Compound	Space group	System	Functional	Remark	Result
GeSiO₄	Cmmm, no. 65	(010) slab, 9.3 Å film	vdW-DF-cx	-	ionisation energy 7.6 eV
B₃P₂As	Imm2, no. 44	-	DFT-r2SCAN	-	lattice parameter a 3.263 Å; unit-cell parameter b 9.789 Å; c 4.617 Å
KNi2S2	I4/mmm	-	DFT-PBE	-	density of electronic states g(E) within roughly 0.2 eV on either side of the Fermi level 1.178 states/eV per atom; DOS spin polarization near E_F -12.42 %; largest atomic spin magnetic moment 0.314 Bohr magnetons
TiTaSi₄	P1̄, no. 2	Ni dopant on a Si site (next to 4 Si, 3 Ta and 1 Ti), 1 in 24	DFT-r2SCAN	doubtful: it includes the strain energy of another functional's geometry	substitutional energy -1.5 eV
Rb2Bi2Al2O7	P-3m1	-	DFT-PBE	-	density 4.922 g/cm3; mean nearest-neighbour (NN) spacing 2.031 Å; lattice parameter a 5.854 Å; c 8.581 Å; average bond length from Bi to its 3 closest atoms 2.079 Å
BaPbHf₂O₆	I4̄2m, no. 121	-	DFT-PBE	-	formation energy -2.9 eV per atom
Cs₂TiBrICl₄	I4mm, no. 107	(100) slab, 14.8 Å film	DFT-r2SCAN	-	electron affinity (EA) 4.8 eV
Cd2ZnTe3	Cm	Ag substituting for Cd, 1 in 10	DFT-r2SCAN	-	lattice parameter a 7.809 Å; unit-cell parameter b 13.58 Å; c 4.482 Å; mean distance between the dopant and its 4 nearest neighbours 2.770 Å; relative change in volume per atom -0.894 %
NaAlGe	P4/nmm, no. 129	(100) slab, 4.2 Å film	DFT-PBE	doubtful: the gap is so narrow that the bands may be crossed or inverted	computed E_gap 0.1 eV
Mg₂HgZn₃O₆	C2, no. 5	-	MACE-MPA-0+D3(BJ) (machine-learned potential)	-	G_VRH 33.01 GPa; VRH-averaged elastic modulus E 90.46 GPa; ω_max(Γ) of the simulation cell 526.8 cm^-1; ΔE_mix vs. P4̄m2 MgZnO₂ and P4̄m2 HgZnO₂ 5.766 meV atom⁻¹; Voigt-Reuss-Hill Poisson ratio ν_VRH 0.370; polycrystalline longitudinal elastic wave velocity v_l 5.237 km s⁻¹
Sn3S2Se4	Cm	sheet, 2 layers	DFT (LDA)	doubtful	ionisation energy 6.0 eV
δ-NbNi₃	-	(100) slab, 4.2 Å film	DFT (LDA)	doubtful: it includes the strain energy of another functional's geometry	surface energy σ 2.6 J/m^2